DFT results

With PBEsol on HSE06 geometries, we obtain for a cobalt-on-magnesium substitution in MgO (Fm-3m) (charge +2, spin 1/2, about D3d symmetry, nucleus: Mg with 6 O at 2.07 to 2.13 Å, 2.99 Å from the atom with the most spin, mean of 12 alike) (remark: a mean over unlike nuclei or directions; another electronic state than HSE06's; the sign means little, as η is near 1) a C_Q(²⁵Mg) of 1.76 MHz.